Computed values

| compound | case | method | remark | result |
|---|---|---|---|---|
| amorphous In-Zn oxide (In:Zn = 1:2) | Zn atom (bonded to 4 O; 2.46 Å from the defect) at an O vacancy holding two H (charge 0; as two H on metals; the missing O was bonded to 2 In and 1 Zn; nearest metals Zn at 1.8 Å, In at 1.9 Å, In at 2.4 Å, In at 3.1 Å and Zn at 3.6 Å) | HSE06 on r²SCAN geometries | such values missed their lab check; a learned potential made the glass | ⁶⁷Zn quadrupolar coupling constant C_Q -19.2 MHz |
| clean W(110) | ordered monolayer of the thiol C18H38S (R-SH → RS* + ½ H2, R = octadecyl), coverage 3.54 molecules nm⁻², 1 per surface cell | rev-vdW-DF2 | not checked against measurements | ΔE_rxn per molecule (vs uncoated surface + gas, negative if favourable) -3.86 eV; monolayer formation energy per unit area from the uncoated surface and the gas (negative if favourable) -13.7 eV/nm²; work function of the bare surface 5.07 eV |
| additional O atom in a-Ti35Al15N50 | in one cell, at the most stable site, with nearby atoms Al 1.76, Ti 1.93, Al 2.00 Å away | r2SCAN | a most stable site has a host atom moved to another place, and a lower one may have been missed; a learned potential made the glass | Bader effective charge of O -1.54 e; approximate V̄_O per atom 8.9 Å3; Δμ_cell from adding O -0.27 Bohr magnetons; maximum atomic displacement in the host (occurring for N) 3.03 Å |
| amorphous Ga-Zn oxide (Ga:Zn = 1:1) | Ga atom (neighbours O at 1.86, 1.88 and 1.89 Å; H at 1.56 Å; nearest metal Ga at 3.03 Å; 1.56 Å from the defect) at an O vacancy holding one H (charge -1; as H on metal; the missing O was bonded to 2 Ga and 1 Zn; nearest metals Ga at 1.7 Å, Ga at 2.0 Å, Zn at 2.2 Å, Ga at 3.6 Å and Ga at 3.6 Å) | r2SCAN | such values missed their lab check; a learned potential made the glass; metals trap two of the electrons | ⁷¹Ga C_Q -16.7 MHz; EFG asymmetry parameter η 0.67 |
| shorted capacitor of wurtzite Al0.67Sc0.33N (0001) on Pt(111) and under Zr-ended ZrN(111) | 8 cation planes thick, ordered alloy with zigzag chains of the rarer cation, fcc Pt and rock-salt ZrN strained to fit the film, abrupt single-domain model, polarized away from the top interface, at the interface that the polarization points away from | r²SCAN+rVV10 | not checked against measurements | interlayer spacing between the last cation layer of the film and the first electrode layer 2.68 Å; buckling of the interfacial electrode plane 0.06 Å; area-normalized Bader charge of the adjacent half-electrode 4.91 e/nm²; ⟨q_Bader⟩ of the film's outermost N atoms -2.15 e; maximum N–cation rumpling at the film's termination (positive for N outward) 0.60 Å |
| Ru(0001), with a quarter layer of O in hcp hollows (2×2) | surface Ru atom (bonded to 9 Ru, and to N of the adsorbate; 1.2 Å below the adsorbate-free surface's top heavy atom) beside intact adsorbed (3-aminopropyl)triethoxysilane, coverage 0.57 per nm² | PBEsol ΔSCF on r²SCAN+rVV10 geometries | its lab check passed, but had no case like this | BE(Ru 3d5/2) relative to the Fermi edge with single-line experimental calibration 279.73 eV; binding energy offset of the ruthenium 3d5/2 photoemission peak from the substrate's own peak -0.26 eV |
| zinc-blende gallium monophosphide | vacancy–N complex (VGa–NP), charge -1, spin 1, about C3v symmetry, nucleus: Ga with 4 P at 2.36 to 2.37 Å, 4.64 Å from the atom with the most spin, mean of 3 alike | r²SCAN on HSE06 geometries | - | Voronoi spin population of the atom -0.001 electrons |
| amorphous oxide with a metal composition of In:Ga:Zn = 1:2:1 | O atom (bonded to 1 In, 1 Ga and 1 Zn at 1.80 to 2.07 Å), quenched, defect-free, sample ID 5 | r²SCAN with semicore states | such values missed their lab check; a learned potential made the glass | ¹⁷O quadrupolar coupling constant C_Q -5.13 MHz |